Calculated properties

V2S3 in P21/m was studied in r2SCAN, where its shear modulus equals 49 GPa and its Young's modulus equals 121 GPa.